Calculated properties

Compound  Space group  System  Theory  Remark  Result
sulfur trioxide  No. 167  -  DFT-LDA  -  max. Γ phonon freq. (computed cell) 753.5 cm^-1
GaAlPN  No. 24  -  DFT (PBE)  -  max. Γ phonon freq. (computed cell) 618.4 cm^-1; excess enthalpy over a mechanical mixture of P4̄m2 GaAlP₂ and P4̄m2 GaAlN₂ 144.7 meV atom⁻¹; hole effective mass (harmonic mean over directions) 1.677 m0
Nb₄As₃N  No. 5  -  PET-MAD-S 1.6 (machine-learned potential)  -  max. Γ phonon freq. (computed cell) 429.4 cm^-1
SnGeSi₂O₈  No. 44  -  SevenNet-0 (machine-learned potential)  -  max. Γ phonon freq. (computed cell) 865.1 cm^-1
BaSrNiWO₆  No. 216  -  DFT (r2SCAN)  -  max. Γ phonon freq. (computed cell) 831.8 cm^-1; largest local spin magnetic moment μ_spin 1.696 Bohr magnetons
Sr4ZrSn3O12  P4/m  -  SevenNet-0+D3(BJ) (machine-learned potential)  -  max. Γ phonon freq. (computed cell) 768.5 cm^-1
lanthanum indate  No. 167  -  DFT (PBEsol)  -  max. Γ phonon freq. (computed cell) 628.0 cm^-1
ordered Hf₀.₅Ti₀.₅O₂  No. 30  -  DFT (PBE)  -  max. Γ phonon freq. (computed cell) 783.9 cm^-1
CdCN2  C2/m  -  DFT (PBEsol)  -  max. Γ phonon freq. (computed cell) 2042 cm^-1
tantalum tetratelluride  No. 124  -  DFT (r2SCAN)  doubtful: the k-mesh, or the interpolation on it, may be too coarse  max. Γ phonon freq. (computed cell) 176.3 cm^-1
ordered SnSe₀.₅S₀.₅  No. 123  -  WC  -  max. Γ phonon freq. (computed cell) 104.5 cm^-1
Al2PAs  P3m1  -  DFT (PBE)  -  max. Γ phonon freq. (computed cell) 403.8 cm^-1
Si₃GeN₄O₂  No. 1  -  MACE-MPA-0 (machine-learned potential)  -  max. Γ phonon freq. (computed cell) 1021 cm^-1; excess enthalpy over a mechanical mixture of Cmc21 Si₂N₂O and Cmc21 Ge₂N₂O 2.099 meV atom⁻¹
GdSc4In3O12  P3m1  -  MACE-MPA-0 (machine-learned potential)  -  max. Γ phonon freq. (computed cell) 554.4 cm^-1
Ba2SrHfTi2O9  P3m1  -  SevenNet-l3i5 (machine-learned potential)  -  max. Γ phonon freq. (computed cell) 773.7 cm^-1
Si7Ge  Cm  -  Tersoff (force field)  -  max. Γ phonon freq. (computed cell) 527.6 cm^-1; alloy formation energy referenced to the P63/mmc phases of germanium and silicon 3.539 meV atom⁻¹
PdPt3  Pm-3m  -  DFT (PBEsol)  -  max. Γ phonon freq. (computed cell) 213.2 cm^-1
B₂AsSb  No. 156  -  SevenNet-l3i5 (machine-learned potential)  -  max. Γ phonon freq. (computed cell) 697.7 cm^-1
Y₃GaSc₆N₁₀  No. 6  -  PET-MAD-S 1.6 (machine-learned potential)  -  max. Γ phonon freq. (computed cell) 629.8 cm^-1; excess enthalpy over a mechanical mixture of C2/m Y₂Sc₃N₅ and C2/m Ga₂Sc₃N₅ 20.78 meV atom⁻¹
KRb3F2Cl2  Pm  -  PET-MAD-S 1.6 (machine-learned potential)  -  max. Γ phonon freq. (computed cell) 203.5 cm^-1
zinc-blende Si₀.₅Sn₀.₅  -  -  BLYP  -  max. Γ phonon freq. (computed cell) 314.7 cm^-1
RbO₃I  No. 160  -  DFT (PBEsol)  -  max. Γ phonon freq. (computed cell) 759.1 cm^-1
Ga2TeS  -  sheet  PET-OMAD-S (machine-learned potential)  -  max. Γ phonon freq. (computed cell) 305.4 cm^-1
barium disulfide  No. 15  -  DFT (r2SCAN)  -  max. Γ phonon freq. (computed cell) 476.7 cm^-1